DFT results

TiN (100) surface, no adsorbates, etch step HCl(g) → Cl (on 1 Ti) + H (on 1 N) (HCl splitting its H-Cl bond, starting over Ti and N), periodic surface cell, 1.16 nm² in area / r2SCAN+rVV10 / ZPE correction to the reaction energy (separated reactants → product) 0.12 eV
the gas-phase dissociative ionization e⁻ + PhNHMe → Ph⁺ + NHMe + 2 e⁻, parent molecule: N-methylaniline / PBE0-D3(BJ)//ωB97X-D3(BJ) / E_th (thermochemical, 0 K) 12.46 eV
zero-bias (short-circuit) wurtzite AlN(0001) capacitor with two NiO2-terminated LaNiO3(001) contacts, 8 cation planes thick, cubic perovskite LaNiO3 strained to fit the film, single domain / PBEsol with a finer k-mesh on r2SCAN+rVV10 geometries (remark: the same calculation in r2SCAN+rVV10 missed its lab check; an electrode reconstructed; an interface reacted; sensitive to spin; includes any change in the interface's bonding) / ΔΦ_B for electrons (P away from electrode − P toward electrode) -0.15 eV
hydroxylated low-quartz SiO2(0001) with 9.7 × 10^14 cm⁻² geminal silanols, after adsorbing 2.8 × 10^14 cm⁻² HCl, reaction HCl(g) → HCl(surface, split or whole), periodic surface cell, 1.44 nm² in area / rev-vdW-DF2//r2SCAN+rVV10 (remark: not checked against measurements) / integral reaction energy at this coverage, averaged from zero coverage -0.30 eV / incremental reaction energy, averaged from 1.4 per nm² up to this coverage -0.30 eV
B3 AlAs, substitutional Ti on the Al site, +1 charge state, 1 × 10²⁰ defects per cm³, excluding phonon scattering by free carriers / HSE06 (partly with r2SCAN force constants) + T-matrix and Boltzmann transport (remark: the same calculation in r2SCAN missed its lab check on dopants that give free carriers; the defect's scattering is probably a little low) / phonon thermal conductivity at 200 K 60.5 W m⁻¹ K⁻¹ / phonon thermal conductivity at 400 K 35.3 W m⁻¹ K⁻¹ / phonon thermal conductivity at 600 K 25.3 W m⁻¹ K⁻¹
a-InGaZnO (In:Ga:Zn = 2:1:1), Zn atom (bonded to 5 O; 2.62 Å from the defect) at an O vacancy holding one H (charge +1; as H on metal; the missing O was bonded to 2 In and 1 Ga; nearest metals In at 2.1 Å, In at 2.4 Å, Zn at 2.6 Å, Ga at 2.7 Å and Zn at 3.1 Å) / HSE06 on r2SCAN geometries (remark: such values missed their lab check; a learned potential made the glass) / ⁶⁷Zn C_Q 2.1 MHz
a-InGaZnO (In:Ga:Zn = 4:2:3), O atom (neighbours Zn at 1.99 Å (which has 4 O), Zn at 2.00 Å (4 O), In at 2.10 Å (4 O), In at 2.21 Å (4 O); 2.78 Å from the defect) at an O vacancy (charge +1; the missing O was bonded to 2 In and 1 Zn; nearest metals In at 2.0 Å, Zn at 2.1 Å, In at 2.2 Å, Ga at 3.5 Å and In at 3.5 Å) / r2SCAN meta-GGA (remark: not checked against measurements; a learned potential made the glass; it may ionize in a larger cell; this form is never the stable one in HSE06) / A_iso(¹⁷O) -141 MHz / principal ¹⁷O hyperfine coupling constant of smallest magnitude -124 MHz / ¹⁷O hyperfine tensor eigenvalue of second-largest magnitude -125 MHz / largest-magnitude principal value of the ¹⁷O hyperfine tensor -175 MHz
Ga-doped wurtzite Al0.75Sc0.25N with Ga on 16.7% of cation sites, (0001) film, -2% epitaxial strain, one Al28Sc12Ga8N48 SQS supercell / r2SCAN+rVV10 / (Z*_11 + Z*_22)/2 of N, mean, with axis 3 along c -2.71 e / average Born effective charge of N along the c axis -2.83 e